First-principles data

Task: estimate the DFT-r2SCAN result for tetragonal ordered NaMgSb0.5P0.5 (space group P4/nmm) (2 + 2 superlattice).
Answer: density 2.823 g/cm³, mean distance to the nearest neighbour 2.834 Å, lattice constant a 4.482 Å, lattice constant c 14.49 Å, mean distance from Sb to its 9 nearest neighbours 3.108 Å and mean distance from P to its 9 nearest neighbours 2.977 Å

Q: What does WC give for tetragonal AuAl (space group P4/nmm)?
A: The density of states within about 0.4 eV of the Fermi level is 0.276 states/eV per atom.

Task: estimate the DFT-PBEsol result for tetragonal dititanium oxide (Ti2O) (space group P4_2/mnm) (on the lattice of Zr2O).
Answer: resistivity times mean free path, ρλ (along c) 13.45 10⁻¹⁶ Ω m²

Q: What does SevenNet-0 (machine-learned potential) give for tetragonal ordered K0.5Li0.5AlSi (space group P4mm)?
A: The bulk modulus is 21 GPa.